Calculated properties

Q: What does PBEsol + harmonic transition-state theory on rescaled r2SCAN geometries and vibrations give for interstitial boron diffusion in Nb4N3 in I4/mmm, tetragonal (B onto N site with N pushed out, fastest direction in the (001) plane) (remark: not checked against measurements; a lower path may have been missed)?
A: The log10 diffusivity (m²/s, T = 100 °C) is -68.9, the log10 diffusivity (m²/s, T = 400 °C) is -40.5, the log10 diffusivity (m²/s, T = 800 °C) is -27.3, the activation energy for diffusion from the Arrhenius slope at 400 °C is 4.72 eV and the log10 of the diffusion pre-exponential factor D_0 (m²/s) at 400 °C is -5.1.

Task: estimate the DD-PBE0 on HSE06 geometries result for the (H_i–Al_Si) defect complex in hafnium orthosilicate in I4_1/amd, tetragonal (charge -1, spin 1/2, about C1 symmetry, nucleus: O with 1 Al at 1.74 Å and 2 Hf at 2.04 to 2.15 Å, 2.13 Å from the atom with the most spin) (remark: this charge is never the stable one).
Answer: isotropic hyperfine interaction with the oxygen-17 nucleus -39.4 MHz, uniaxial hyperfine constant b of the oxygen-17 nucleus (A∥ = a + 2b) -9.55 MHz, ¹⁷O nuclear quadrupole coupling e²Qq/h 1.42 MHz and integrated spin magnetization in the atom's Voronoi volume 0.054 electrons